DFT results

| Compound | Symmetry | Case | Functional | Remark | Result |
|---|---|---|---|---|---|
| rocksalt vanadium(IV) carbide | - | +1.6% biaxial strain parallel to (001), zero out-of-plane strain | GFN1-xTB (tight binding) | without LO-TO splitting | highest zone-center phonon frequency 436 cm-1 |
| Li2ClI | P4mm | - | PBE+D3(BJ) | - | density 3.276 g/cm³; mean distance to the nearest neighbour 2.486 Å; lattice constant a 4.611 Å; lattice constant c 4.201 Å; mean distance from the Li site to its 8 nearest neighbours 2.930 Å |
| La2MoN2O2 | P-6m2 | - | DFT (PBEsol) | doubtful | spin polarisation near the Fermi level -18.91 % |
| Cu4BN2Cl | P4/mmm | - | MACE-MPA-0 (machine-learned potential) | without LO-TO splitting | highest zone-center phonon frequency 1396 cm-1 |
| Ru2IrCuAl2 | P4/mmm, no. 123 | - | SevenNet-0 (machine-learned potential) | - | shear modulus (Hill average) 48.57 GPa; Young's modulus (Hill average) 135.1 GPa; elastic constant C11 246.0 GPa; elastic constant C12 184.6 GPa; elastic constant C13 190.8 GPa; elastic constant C33 228.9 GPa |
| antiperovskite Cr3GaN | - | biaxial ε∥ = +2%, (001) plane | LDA (VWN) | - | density of states within about 0.2 eV of the Fermi level 1.043 states/eV per atom |
| ordered GaSe0.75S0.25 | R3m, no. 160 | biaxial ε∥ = +0.8%, (0001) plane | BLYP+D3(BJ) | - | volume 24.1 Å³/atom |
| AgIn3 | P4/mmm | - | r2SCAN meta-GGA | - | formation energy 0.01 eV/atom |
| SnSi4C2Ge3 | Cm | -2% uniaxial strain along [001] | DFT (PBE) | - | lattice constant a 12.36 Å; lattice constant b 3.597 Å; lattice constant c 8.793 Å; density 4.565 g/cm³; mean distance to the nearest neighbour 2.092 Å; shortest distance from Sn to its first shell of neighbours 2.246 Å |
| TaRuNiCo | Pmmm, no. 47 | - | DFT (PBEsol) | - | formation energy -0.26 eV/atom |
| ordered In0.5Al1.5O3 | R-3, no. 148 | with the lattice vectors of GaAl3O6 | DFT (PBEsol) | - | elastic constant C33 384.5 GPa; elastic constant C44 93.46 GPa; Poisson's ratio (Hill average) 0.284; longitudinal speed of sound in a polycrystal 9.013 km/s; transverse speed of sound in a polycrystal 4.952 km/s; elastic Debye temperature 780.5 K |
| orthorhombic indium(II) sulfide | - | biaxial ε∥ = -2.25%, (001) plane | r2SCAN meta-GGA | doubtful: it includes the strain energy of another functional's geometry | energy relative to the unstrained cell 18.95 meV/atom |